First-principles data

* LaMg₈Pd₄ (space group I4/mmm): r2SCAN meta-GGA elastic tensor component C11 132 GPa, elastic tensor component C12 44.6 GPa, elastic tensor component C13 32.4 GPa, elastic tensor component C33 160 GPa, elastic tensor component C44 16.0 GPa, elastic tensor component C66 17.1 GPa
* ScPd₂Sb (space group I4/mmm): r2SCAN meta-GGA Bader partial charge averaged over Sc sites 1.60 e, Bader partial charge averaged over Pd sites -0.66 e, Bader partial charge averaged over Sb sites -0.28 e
* LaRuCu (space group Imma): r2SCAN meta-GGA NN Cu–Cu separation 2.55 angstrom, NN Ru–Ru separation 2.67 angstrom, shortest La–Ru distance 3.05 angstrom
* Mn₃AlC₂ (space group P6₃/mmc): r2SCAN meta-GGA electronic density of states at the Fermi level N(E_F) 0.18 per eV per atom
* La₄YMg₅ (space group P4/mmm): r2SCAN meta-GGA E_f -0.1 eV per atom
* Cs₂AgFeBr₆ (space group Fm3̄m): r²SCAN+U+rVV10 electron effective mass m* 1.00 m₀
* Ti₃Mn₂Pd (space group P4/mmm): r2SCAN meta-GGA Pd quadrupolar coupling constant C_Q (absolute value) 129 MHz, highest pure quadrupole resonance frequency of palladium 38.6 MHz
* CeAg2ZnF8 (space group P-1): r2SCAN meta-GGA occupation n_3d per Zn atom 9.9, Zn 3d-band center vs. VBM (occupied states) -4.84 eV, occupation n_2p per F atom 5.6, F 2p-band center vs. VBM (occupied states) -3.98 eV